DFT results

[r2SCAN+rVV10 with HSE06 band edges] monoclinic arsenic(III) telluride, Mg_i center (remark: a lower state may be missing; the guest may have taken a host atom's site; spin-orbit coupling matters here, and is left out; this method missed its lab check): (0/2+) level relative to the valence band maximum = 0.73 eV, (0/2+) level's depth below the conduction band minimum = 0.03 eV
[r2SCAN+rVV10] a free-standing (110) film of 7 cation layers cut from cubic (Fm-3m) HfO2, bare, held to its symmetry (remark: not checked against measurements): bulk energy difference ΔE, parent phase minus monoclinic (P21/c) phase = 203.1 meV per cation